Calculated properties

[a collision-limit estimate on ωB97M(2)//PBE0-D3(BJ)] gas-phase reaction Si(CF3)Cl3 → SiCl3 + CF3 (remark: not checked against measurements): upper limit of log10 k∞ (k∞ in s⁻¹) at 200 °C = -19.8, upper limit of log10 k∞ (k∞ in s⁻¹) at 300 °C = -12.9, upper limit of log10 k∞ (k∞ in s⁻¹) at 400 °C = -8.1
[a collision-limit estimate on ωB97M(2)//PBE0-D3(BJ)] gas-phase reaction W(iBu)Cl5 → WCl5 + iBu (remark: not checked against measurements; spin-orbit coupling is treated only roughly): upper limit of log10 k∞ (k∞ in s⁻¹) at 200 °C = 8.1, upper limit of log10 k∞ (k∞ in s⁻¹) at 300 °C = 10.2, upper limit of log10 k∞ (k∞ in s⁻¹) at 400 °C = 11.8
[a collision-limit estimate on r2SCAN-D4//PBE0-D3(BJ)] the gas-phase reaction SnCl4(NHMe2) → SnCl4 + HNMe2 (remark: not checked against measurements): upper limit of log10 k∞ (k∞ in s⁻¹) at 200 °C = 9.2, upper limit of log10 k∞ (k∞ in s⁻¹) at 300 °C = 10.7, upper limit of log10 k∞ (k∞ in s⁻¹) at 400 °C = 11.8
[a collision-limit estimate on r2SCAN-D4//PBE0-D3(BJ)] gas-phase reaction WOCl4(NCMe) → WOCl4 + MeCN, NCMe: acetonitrile (remark: not checked against measurements): upper limit of log10 k∞ (k∞ in s⁻¹) at 200 °C = 10.1, upper limit of log10 k∞ (k∞ in s⁻¹) at 300 °C = 11.2, upper limit of log10 k∞ (k∞ in s⁻¹) at 400 °C = 12.1
[a collision-limit estimate on r2SCAN-D4//PBE0-D3(BJ)] gas-phase reaction NHF2 → NF2 + H (remark: not checked against measurements): upper limit of log10 k∞ (k∞ in s⁻¹) at 200 °C = -14.8, upper limit of log10 k∞ (k∞ in s⁻¹) at 300 °C = -9.3, upper limit of log10 k∞ (k∞ in s⁻¹) at 400 °C = -5.5
[a collision-limit estimate on r2SCAN-D4//PBE0-D3(BJ)] gas-phase reaction HfCl3I → HfCl3 + I (remark: not checked against measurements): upper limit of log10 k∞ (k∞ in s⁻¹) at 200 °C = -22.1, upper limit of log10 k∞ (k∞ in s⁻¹) at 300 °C = -15.3, upper limit of log10 k∞ (k∞ in s⁻¹) at 400 °C = -10.6
[a collision-limit estimate on ωB97M-V//PBE0-D3(BJ)] gas-phase reaction CFCl3 → CCl3 + F (remark: not checked against measurements): upper limit of log10 k∞ (k∞ in s⁻¹) at 200 °C = -30.9, upper limit of log10 k∞ (k∞ in s⁻¹) at 300 °C = -22.4, upper limit of log10 k∞ (k∞ in s⁻¹) at 400 °C = -16.4
[a collision-limit estimate on CCSD(T)//PBE0-D3(BJ)] the gas-phase reaction SeMe(iBu) → SeMe + iBu (remark: not checked against measurements): upper limit of log10 k∞ (k∞ in s⁻¹) at 200 °C = -9.9, upper limit of log10 k∞ (k∞ in s⁻¹) at 300 °C = -4.8, upper limit of log10 k∞ (k∞ in s⁻¹) at 400 °C = -1.2
[a collision-limit estimate on ωB97M-V//PBE0-D3(BJ)] gas-phase reaction MnI → Mn + I (remark: not checked against measurements): upper limit of log10 k∞ (k∞ in s⁻¹) at 200 °C = -6.8, upper limit of log10 k∞ (k∞ in s⁻¹) at 300 °C = -3.2, upper limit of log10 k∞ (k∞ in s⁻¹) at 400 °C = -0.6
[a collision-limit estimate on r2SCAN-D4//PBE0-D3(BJ)] the gas-phase reaction AsMe2(NMe2) → AsMe2 + NMe2 (remark: not checked against measurements): upper limit of log10 k∞ (k∞ in s⁻¹) at 200 °C = -4.0, upper limit of log10 k∞ (k∞ in s⁻¹) at 300 °C = 0.1, upper limit of log10 k∞ (k∞ in s⁻¹) at 400 °C = 2.9
[a collision-limit estimate on ωB97M-V//PBE0-D3(BJ)] the gas-phase reaction Ag(dmp) → Ag + dmp, dmp: 3-dimethylaminopropyl (remark: not checked against measurements): upper limit of log10 k∞ (k∞ in s⁻¹) at 200 °C = -2.6, upper limit of log10 k∞ (k∞ in s⁻¹) at 300 °C = 0.9, upper limit of log10 k∞ (k∞ in s⁻¹) at 400 °C = 3.3
[a collision-limit estimate on r2SCAN-D4//PBE0-D3(BJ)] gas-phase reaction TaCpCl4 → TaCl4 + Cp (remark: not checked against measurements): upper limit of log10 k∞ (k∞ in s⁻¹) at 200 °C = -6.8, upper limit of log10 k∞ (k∞ in s⁻¹) at 300 °C = -1.9, upper limit of log10 k∞ (k∞ in s⁻¹) at 400 °C = 1.5
[a collision-limit estimate on PBE0-D3(BJ)] gas-phase reaction La(guan)3 → La(guan)2 + guan, guan: N,N'-diisopropyl-2-dimethylamidoguanidinato (remark: not checked against measurements; the functionals disagree widely): upper limit of log10 k∞ (k∞ in s⁻¹) at 200 °C = -28.6, upper limit of log10 k∞ (k∞ in s⁻¹) at 300 °C = -19.6, upper limit of log10 k∞ (k∞ in s⁻¹) at 400 °C = -13.3
[a collision-limit estimate on PBE0-D3(BJ)] the gas-phase reaction WMe5 → WMe4 + Me (remark: not checked against measurements): upper limit of log10 k∞ (k∞ in s⁻¹) at 200 °C = -0.3, upper limit of log10 k∞ (k∞ in s⁻¹) at 300 °C = 2.9, upper limit of log10 k∞ (k∞ in s⁻¹) at 400 °C = 5.2
[a collision-limit estimate on ωB97M(2)//PBE0-D3(BJ)] gas-phase reaction BH2(SMe) → BH2 + SMe (remark: not checked against measurements): upper limit of log10 k∞ (k∞ in s⁻¹) at 200 °C = -33.6, upper limit of log10 k∞ (k∞ in s⁻¹) at 300 °C = -24.5, upper limit of log10 k∞ (k∞ in s⁻¹) at 400 °C = -18.2
[a collision-limit estimate on CCSD(T)//PBE0-D3(BJ)] the gas-phase reaction TaO(NH2)3 → TaO(NH2)2 + NH2 (remark: not checked against measurements; a structure keeps a stray imaginary mode): upper limit of log10 k∞ (k∞ in s⁻¹) at 200 °C = -28.5, upper limit of log10 k∞ (k∞ in s⁻¹) at 300 °C = -20.4, upper limit of log10 k∞ (k∞ in s⁻¹) at 400 °C = -14.8
[a collision-limit estimate on CCSD(T)//PBE0-D3(BJ)] the gas-phase reaction AlMeCl2(py) → AlMeCl2 + pyridine, py: pyridine (remark: not checked against measurements): upper limit of log10 k∞ (k∞ in s⁻¹) at 200 °C = 2.3, upper limit of log10 k∞ (k∞ in s⁻¹) at 300 °C = 5.1, upper limit of log10 k∞ (k∞ in s⁻¹) at 400 °C = 7.1
[a collision-limit estimate on r2SCAN-D4//PBE0-D3(BJ)] gas-phase reaction PH2(NEtMe) → PH2 + NEtMe (remark: not checked against measurements): upper limit of log10 k∞ (k∞ in s⁻¹) at 200 °C = -7.8, upper limit of log10 k∞ (k∞ in s⁻¹) at 300 °C = -3.1, upper limit of log10 k∞ (k∞ in s⁻¹) at 400 °C = 0.1
[a collision-limit estimate on ωB97M(2)//PBE0-D3(BJ)] gas-phase reaction SiCl2(NCMe) → SiCl2 + MeCN, NCMe: acetonitrile (remark: not checked against measurements): upper limit of log10 k∞ (k∞ in s⁻¹) at 200 °C = 13.0
[a collision-limit estimate on ωB97M-V//PBE0-D3(BJ)] the gas-phase reaction W(CO)3 → W(CO)2 + CO (remark: not checked against measurements): upper limit of log10 k∞ (k∞ in s⁻¹) at 200 °C = -8.2, upper limit of log10 k∞ (k∞ in s⁻¹) at 300 °C = -3.5, upper limit of log10 k∞ (k∞ in s⁻¹) at 400 °C = -0.2
[a collision-limit estimate on ωB97M(2)//PBE0-D3(BJ)] gas-phase reaction ZnCl(NEt2) → Zn(NEt2) + Cl (remark: not checked against measurements): upper limit of log10 k∞ (k∞ in s⁻¹) at 200 °C = -33.0, upper limit of log10 k∞ (k∞ in s⁻¹) at 300 °C = -24.2, upper limit of log10 k∞ (k∞ in s⁻¹) at 400 °C = -18.0
[a collision-limit estimate on ωB97M(2)//PBE0-D3(BJ)] gas-phase reaction WCl4(NMe2)2 → WCl4(NMe2) + NMe2 (remark: not checked against measurements): upper limit of log10 k∞ (k∞ in s⁻¹) at 200 °C = -4.8, upper limit of log10 k∞ (k∞ in s⁻¹) at 300 °C = -0.4, upper limit of log10 k∞ (k∞ in s⁻¹) at 400 °C = 2.6
[a collision-limit estimate on ωB97M(2)//PBE0-D3(BJ)] the gas-phase reaction BCl3(OMe2) → BCl3 + Me2O (remark: not checked against measurements): upper limit of log10 k∞ (k∞ in s⁻¹) at 200 °C = 12.1
[a collision-limit estimate on r2SCAN-D4//PBE0-D3(BJ)] the gas-phase reaction SiCl3 → SiCl2 + Cl (remark: not checked against measurements): upper limit of log10 k∞ (k∞ in s⁻¹) at 200 °C = -17.4, upper limit of log10 k∞ (k∞ in s⁻¹) at 300 °C = -11.5, upper limit of log10 k∞ (k∞ in s⁻¹) at 400 °C = -7.3
[a collision-limit estimate on PBE0-D3(BJ)] gas-phase reaction HfEt(OMe)3 → Hf(OMe)3 + Et (remark: not checked against measurements): upper limit of log10 k∞ (k∞ in s⁻¹) at 200 °C = -10.3, upper limit of log10 k∞ (k∞ in s⁻¹) at 300 °C = -4.8, upper limit of log10 k∞ (k∞ in s⁻¹) at 400 °C = -0.9
[a collision-limit estimate on ωB97M-V//PBE0-D3(BJ)] gas-phase reaction MoCpH(CO)3 → MoCpH(CO)2 + CO (remark: not checked against measurements; a ground state's spin is unsure): upper limit of log10 k∞ (k∞ in s⁻¹) at 200 °C = -4.4, upper limit of log10 k∞ (k∞ in s⁻¹) at 300 °C = -0.6, upper limit of log10 k∞ (k∞ in s⁻¹) at 400 °C = 2.1
[a collision-limit estimate on PBE0-D3(BJ)] the gas-phase reaction [La(nPr)3]2 → 2 La(nPr)3 (remark: not checked against measurements): upper limit of log10 k∞ (k∞ in s⁻¹) at 200 °C = -0.2, upper limit of log10 k∞ (k∞ in s⁻¹) at 300 °C = 3.2, upper limit of log10 k∞ (k∞ in s⁻¹) at 400 °C = 5.5
[a collision-limit estimate on ωB97M-V//PBE0-D3(BJ)] gas-phase reaction LaCp3(SMe2) → LaCp3 + Me2S (remark: not checked against measurements): upper limit of log10 k∞ (k∞ in s⁻¹) at 200 °C = 10.3, upper limit of log10 k∞ (k∞ in s⁻¹) at 300 °C = 11.7, upper limit of log10 k∞ (k∞ in s⁻¹) at 400 °C = 12.6
[a collision-limit estimate on CCSD(T)//PBE0-D3(BJ)] gas-phase reaction BaMe2 → BaMe + Me (remark: not checked against measurements): upper limit of log10 k∞ (k∞ in s⁻¹) at 200 °C = -4.8, upper limit of log10 k∞ (k∞ in s⁻¹) at 300 °C = -1.2, upper limit of log10 k∞ (k∞ in s⁻¹) at 400 °C = 1.4
[a collision-limit estimate on ωB97M(2)//PBE0-D3(BJ)] gas-phase reaction AlCl2(Me-amd) → AlCl2 + Me-amd, Me-amd: N,N'-dimethylacetamidinato (remark: not checked against measurements): upper limit of log10 k∞ (k∞ in s⁻¹) at 200 °C = -37.7, upper limit of log10 k∞ (k∞ in s⁻¹) at 300 °C = -27.6, upper limit of log10 k∞ (k∞ in s⁻¹) at 400 °C = -20.5
[a collision-limit estimate on PBE0-D3(BJ)] the gas-phase reaction GeH3F → GeH3 + F (remark: not checked against measurements): upper limit of log10 k∞ (k∞ in s⁻¹) at 200 °C = -38.8, upper limit of log10 k∞ (k∞ in s⁻¹) at 300 °C = -29.1, upper limit of log10 k∞ (k∞ in s⁻¹) at 400 °C = -22.2
[a collision-limit estimate on r2SCAN-D4//PBE0-D3(BJ)] the gas-phase reaction Hf(OMe)4(OMe2) → Hf(OMe)4 + Me2O (remark: not checked against measurements; at the collision or kT/h limit): upper limit of log10 k∞ (k∞ in s⁻¹) at 300 °C = 13.1